Simulation summary

According to B3LYP-D4/C-PCM, the second transition state in the aqueous oxidation of the Si-Si bond of Si(OH)3-SiH3 (a cluster model of silicon) by H2O2 with F⁻ (3 further explicit waters, etchant at 1 mol/L, its parts already together, multistep oxidation; at this point: Si-O forms, Si-Si breaks, O-O breaks and H transfer) has a Si-Si distance (bond to the leaving group) of 2.472 Å and a magnitude of the imaginary frequency of 443 cm-1.
At the B3LYP-D4/C-PCM level, the second transition state in the aqueous cleavage of the Si-Si bond of Si(OH)3-SiH2OH (a cluster model of silicon) by HF (3 further explicit waters, etchant at 1 mol/L, associative path; at this point: Si-Si breaks) shows a Si-Si distance (bond to the leaving group) of 3.077 Å and a magnitude of the imaginary frequency of 138 cm-1.
According to B3LYP-D4/C-PCM, the second intermediate in the aqueous cleavage of the Si-Si bond of Si(SiH3)2(OH)-SiH3 (a cluster model of silicon) by F⁻ (no further explicit waters, etchant at 1 mol/L, associative path; at this point: with the bond broken and a new group on the center) has a Si-Si distance (bond to the leaving group) of 4.036 Å, a Si-F distance (new bond) of 1.649 Å and an angle between the new bond and the bond to the leaving group of 102 degrees.
According to B3LYP-D4/C-PCM, the intermediate in the aqueous oxidation of the Si-Si bond of SiH(SiH3)F-SiH3 (a cluster model of silicon) by H2O2 (3 further explicit waters, etchant at 1 mol/L, multistep oxidation; at this point: adduct) has a Si-Si distance (bond to the leaving group) of 2.354 Å, a Si-O distance (new bond) of 1.938 Å and an angle between the new bond and the bond to the leaving group of 92 degrees.
At the B3LYP-D4/C-PCM level, the second intermediate in the aqueous cleavage of the Si-Si bond of Si(SiH3)(OH)F-SiH3 (a cluster model of silicon) by OH⁻ (3 further explicit waters, etchant at 1 mol/L, associative path; at this point: with the bond broken and a new group on the center) shows a Si-Si distance (bond to the leaving group) of 4.140 Å.
According to ωB97X-D3(BJ), the reactant complex of the gas-phase oxidative addition Ru(CH3)Cp(CO) + Si2H6 → Ru(SiH3)2(CH3)Cp(CO) (singlet) has a Si-Si distance (bond that the reaction breaks) of 2.33 Å, a Si-Si Mayer bond order (bond that the reaction breaks) of 0.93, a Ru-Si distance (shorter bond that the reaction forms) of 2.37 Å, a Ru-Si Mayer bond order (shorter bond that the reaction forms) of 0.77, a Ru-Si distance (longer bond that the reaction forms) of 3.77 Å and a Ru-Si Mayer bond order (longer bond that the reaction forms) of 0.03.
At the B3LYP-D4/C-PCM level, the second transition state in the aqueous cleavage of the Si-Si bond of Si(SiH3)(PH2)(OH)-SiH3 (a cluster model of silicon with phosphorus) by OH⁻ (3 further explicit waters, etchant at 1 mol/L, associative path; at this point: Si-Si breaks) shows a Si-Si distance (bond to the leaving group) of 3.171 Å and a magnitude of the imaginary frequency of 40 cm-1.
At the B3LYP-D4/C-PCM level, the second transition state in the aqueous cleavage of the Si-Si bond of SiF-Si under the dimer of a nine-atom cage cut from Si(100) and capped with H (a cluster model of silicon) by HF (3 further explicit waters, etchant at 1 mol/L, associative path; at this point: Si-Si breaks and H transfer) shows a Si-Si distance (bond to the leaving group) of 3.530 Å and a magnitude of the imaginary frequency of 52 cm-1.
According to B3LYP-D4/C-PCM, the second transition state in the aqueous cleavage of the Si-Si bond of SiH3-SiH3 (a cluster model of silicon) by NH3 (3 further explicit waters, etchant at 1 mol/L, direct path with no adduct; at this point: 2 H transfers) has a Si-Si distance (bond to the leaving group) of 4.070 Å and a magnitude of the imaginary frequency of 1262 cm-1.
At the ωB97X-D3(BJ) level, the reactant complex of the gas-phase oxidative addition Ru(chd)(CO)2 + Si2H6 → Ru(SiH3)2(chd)(CO)2 (singlet; chd: 1,3-cyclohexadiene) shows a Si-Si distance (bond that the reaction breaks) of 2.33 Å, a Si-Si Mayer bond order (bond that the reaction breaks) of 0.93, a Ru-Si distance (shorter bond that the reaction forms) of 2.43 Å, a Ru-Si Mayer bond order (shorter bond that the reaction forms) of 0.66, a Ru-Si distance (longer bond that the reaction forms) of 3.81 Å and a Ru-Si Mayer bond order (longer bond that the reaction forms) of 0.03.
At the B3LYP-D4/C-PCM level, the second intermediate in the aqueous cleavage of the Si-Si bond of SiH(OSiH3)2-SiH3 (a cluster model of silicon's native oxide) by F⁻ (3 further explicit waters, etchant at 1 mol/L, associative path; at this point: with the bond broken and a new group on the center) shows a Si-Si distance (bond to the leaving group) of 3.759 Å, a Si-F distance (new bond) of 1.617 Å and an angle between the new bond and the bond to the leaving group of 159 degrees.
According to B3LYP-D4/C-PCM, the second transition state in the aqueous cleavage of the Si-Si bond of SiH(OSiH3)2-SiH3 (a cluster model of silicon's native oxide) by OH⁻ (3 further explicit waters, etchant at 1 mol/L, associative path; at this point: Si-Si breaks) has a Si-Si distance (bond to the leaving group) of 2.947 Å and a magnitude of the imaginary frequency of 106 cm-1.
At the B3LYP-D4/C-PCM level, the second intermediate in the aqueous oxidation of the Si-Si bond of SiH2(OH)-SiH2CH3 (a cluster model of carbon-doped silicon) by peracetic acid (3 further explicit waters, etchant at 1 mol/L, multistep oxidation; at this point: adduct) shows a Si-Si distance (bond to the leaving group) of 2.352 Å.
According to B3LYP-D4/C-PCM, the transition state in the aqueous cleavage of the Si-Si bond of SiH3-SiH3 (a cluster model of silicon) by HF with H3O⁺ (3 further explicit waters, etchant at 1 mol/L, its parts already together, direct path with no adduct; at this point: Si-F forms, Si-Si breaks and 3 H transfers) has a Si-Si distance (bond to the leaving group) of 2.821 Å, a magnitude of the imaginary frequency of 85 cm-1, a Si-F distance (forming bond) of 1.729 Å and an angle between the forming bond and the bond to the leaving group of 168 degrees.
According to B3LYP-D4/C-PCM, aqueous SiH2(OH)-SiH2OH (before any attack on the bond shown by the dash) has a Si-Si distance (bond to the leaving group) of 2.352 Å.
According to ωB97X-D3(BJ), the gas-phase conversion of SiH2Cl2 to SiHCl2SiCl3 via silylation by Si2Cl6 with release of SiHCl3 has a Si-Si distance (new bond in the first product) of 2.31 Å, a Si-Si Mayer bond order (new bond in the first product) of 0.90, a Hirshfeld charge on the Si at the reaction site in the first product of 0.25 e, a Si-H distance (new bond in the second product) of 1.47 Å, a Si-H Mayer bond order (new bond in the second product) of 0.94 and a Hirshfeld charge on the Si in the second product of 0.35 e.
At the B3LYP-D4/C-PCM level, the third intermediate in the aqueous cleavage of the Si-Si bond of SiH-Si across the dimer of a nine-atom cage cut from Si(100) and capped with H (a cluster model of silicon) by F⁻ (3 further explicit waters, etchant at 1 mol/L, associative path; at this point: with the bond broken and a new group on the center) shows a Si-Si distance (bond to the leaving group) of 4.577 Å.
According to B3LYP-D4/C-PCM, the second intermediate in the aqueous cleavage of the Si-Si bond of Si(OSiH3)2(SiH3)-SiH3 (a cluster model of silicon under its native oxide) by HF2⁻ (3 further explicit waters, etchant at 1 mol/L, associative path; at this point: with the bond broken and a new group on the center) has a Si-Si distance (bond to the leaving group) of 4.015 Å, a Si-F distance (new bond) of 1.627 Å and an angle between the new bond and the bond to the leaving group of 171 degrees.
According to B3LYP-D4/C-PCM, the second transition state in the aqueous cleavage of the Si-Si bond of Si(OH)3-SiH3 (a cluster model of silicon) by water (1 further explicit water, in pure water, associative path; at this point: Si-Si breaks and H transfer) has a Si-Si distance (bond to the leaving group) of 3.296 Å and a magnitude of the imaginary frequency of 132 cm-1.
According to B3LYP-D4/C-PCM, the first transition state in the aqueous cleavage of the Si-Si bond of Si(SiH3)2(OH)-SiH3 (a cluster model of silicon) by two HF (3 further explicit waters, etchant at 1 mol/L, its parts already together, associative path; at this point: Si-F forms and 3 H transfers) has a Si-Si distance (bond to the leaving group) of 2.408 Å, a magnitude of the imaginary frequency of 135 cm-1, a Si-F distance (forming bond) of 2.065 Å and an angle between the forming bond and the bond to the leaving group of 179 degrees.
According to B3LYP-D4/C-PCM, the first transition state in the aqueous oxidation of the Si-Si bond of SiH2(OH)-Si(GeH3)3 (a cluster model of SiGe) by H2O2 (3 further explicit waters, etchant at 1 mol/L, multistep oxidation; at this point: Si-O forms and 2 H transfers) has a Si-Si distance (bond to the leaving group) of 2.388 Å, a magnitude of the imaginary frequency of 540 cm-1, a Si-O distance (forming bond) of 1.902 Å and an angle between the forming bond and the bond to the leaving group of 92 degrees.
At the B3LYP-D4/C-PCM level, the third transition state in the aqueous cleavage of the Si-Si bond of SiF3-Si(SiH3)3 (a cluster model of silicon) by OH⁻ (3 further explicit waters, etchant at 1 mol/L, associative path; at this point: H transfer) shows a Si-Si distance (bond to the leaving group) of 4.742 Å and a magnitude of the imaginary frequency of 467 cm-1.
According to B3LYP-D4/C-PCM, the second transition state in the aqueous oxidation of the Si-Si bond of SiH(OH)-SiH2 in the ring SiH(OH)(SiH2)4 (a cluster model of amorphous silicon) by peracetic acid (3 further explicit waters, etchant at 1 mol/L, multistep oxidation; at this point: Si-O forms, Si-Si breaks and O-O breaks) has a Si-Si distance (bond to the leaving group) of 2.426 Å and a magnitude of the imaginary frequency of 374 cm-1.
According to B3LYP-D4/C-PCM, the second transition state in the aqueous oxidation of the Si-Si bond of Si(SiH3)(OH)2-SiH3 (a cluster model of silicon) by H2O2 (3 further explicit waters, etchant at 1 mol/L, multistep oxidation; at this point: H transfer) has a Si-Si distance (bond to the leaving group) of 2.370 Å and a magnitude of the imaginary frequency of 335 cm-1.
At the B3LYP-D4/C-PCM level, the intermediate in the aqueous cleavage of the Si-Si bond of Si(SiH3)(OH)2-SiH3 (a cluster model of silicon) by H2F3⁻ (3 further explicit waters, etchant at 1 mol/L, associative path; at this point: adduct) shows a Si-Si distance (bond to the leaving group) of 2.356 Å, a Si-F distance (new bond) of 1.819 Å and an angle between the new bond and the bond to the leaving group of 85 degrees.
At the B3LYP-D4/C-PCM level, the second transition state in the aqueous cleavage of the Si-Si bond of Si(OH)3-SiH2OH (a cluster model of silicon) by F⁻ (3 further explicit waters, etchant at 1 mol/L, associative path; at this point: Si-Si breaks) shows a Si-Si distance (bond to the leaving group) of 3.094 Å and a magnitude of the imaginary frequency of 137 cm-1.
According to B3LYP-D4/C-PCM, the first transition state in the aqueous cleavage of the Si-Si bond of Si(SiH3)(OH)2-SiH3 (a cluster model of silicon) by HF2⁻ with NH4⁺ (3 further explicit waters, etchant at 1 mol/L, its parts already together, associative path; at this point: Si-F forms) has a Si-Si distance (bond to the leaving group) of 2.350 Å, a magnitude of the imaginary frequency of 62 cm-1, a Si-F distance (forming bond) of 2.627 Å and an angle between the forming bond and the bond to the leaving group of 78 degrees.
At the B3LYP-D4/C-PCM level, the second intermediate in the aqueous cleavage of the Si-Si bond of SiH(SiH3)(OH)-SiH3 (a cluster model of silicon) by water (3 further explicit waters, in pure water, associative path; at this point: with the bond broken and a new group on the center) shows a Si-Si distance (bond to the leaving group) of 4.121 Å.
At the ωB97X-D3(BJ) level, the gas-phase silylation SiF4 + SiH4 → SiH3SiF3 + HF shows a Si-Si distance (new bond in the first product) of 2.32 Å, a Si-Si Mayer bond order (new bond in the first product) of 0.94, a Hirshfeld charge on the Si at the reaction site in the first product of 0.49 e, a H-F distance (new bond in the second product) of 0.93 Å and a H-F Mayer bond order (new bond in the second product) of 0.97.
According to B3LYP-D4/C-PCM, the second transition state in the aqueous cleavage of the Si-Si bond of Si(OH)3-SiH3 (a cluster model of silicon) by water (helped by H3PO4) (3 further explicit waters, etchant at 1 mol/L, associative path; at this point: Si-Si breaks and 3 H transfers) has a Si-Si distance (bond to the leaving group) of 3.210 Å and a magnitude of the imaginary frequency of 118 cm-1.
According to B3LYP-D4/C-PCM, the first transition state in the aqueous oxidation of the Si-Si bond of SiH(SiH3)2-SiH3 (a cluster model of silicon) by H2O2 (3 further explicit waters, etchant at 1 mol/L, multistep oxidation; at this point: Si-O forms and 2 H transfers) has a Si-Si distance (bond to the leaving group) of 2.359 Å and a magnitude of the imaginary frequency of 359 cm-1.
At the B3LYP-D4/C-PCM level, the first transition state in the aqueous cleavage of the Si-Si bond of SiH(SiH3)2-SiH3 (a cluster model of silicon) by H2F3⁻ (3 further explicit waters, etchant at 1 mol/L, associative path; at this point: Si-F forms and 3 H transfers) shows a Si-Si distance (bond to the leaving group) of 2.340 Å, a magnitude of the imaginary frequency of 600 cm-1, a Si-F distance (forming bond) of 1.955 Å and an angle between the forming bond and the bond to the leaving group of 89 degrees.